DFT results

amorphous In-Ga oxide (In:Ga = 1:1), Ga atom (bonded to 5 O; 3.28 Å from the defect) at interstitial H (charge -1; as H on metal; nearest metals Ga at 1.7 Å, Ga at 2.0 Å, In at 3.1 Å, In at 3.1 Å and In at 3.3 Å) / r2SCAN (remark: not checked against measurements; a learned potential made the glass; usually not the lowest form at this charge; without the cell's charged background, about 0.2 eV higher per unit of positive charge; with the core hole its sign may differ) / initial-state Ga 1s binding-energy shift (relative to its element's mean in the defect-free film) 0.04 eV / initial-state Ga 1s binding-energy shift (relative to the same atom without the defect) -0.07 eV